Simulation summary

Cu₂NiO₃ (No. 59) by r²SCAN → ΔH_f -0.9 eV/atom
AgSi₁₅C₁₆ (No. 217) by r²SCAN → largest site-resolved magnetic moment 0.28 μB, μ_0M_s 0.00 T, lowest energy among non-FM spin configurations, referenced to FM -38 meV per magnetic atom
ScTe (No. 194) by r2SCAN+rVV10 → crystal density 5.71 g/cm³, decomposition energy (negative if stable) 16 meV per atom, atomization energy per atom 4.71 eV/atom, density of states at the Fermi level 0.57 per eV per atom; vs measured: ScTe (hexagonal, P63/mmc): density = 5.65 g/cm³ (298 K)
Hf4BN3 (R-3m) by r²SCAN → volume 12 Å³/atom